First-principles data

crystal & system & theory & remark & shortest Si–S bond length, q = +4 [Å] & shortest Si–S bond length, q = +2 [Å] & shortest Si–S bond length, q = -2 [Å] \\
\hline
sphalerite (zinc monosulfide) & Si$_\text{i}$ & r²SCAN & the guest may have taken a host atom's site; this charge state isn't settled & 2.14 & 2.19 & 2.12 \\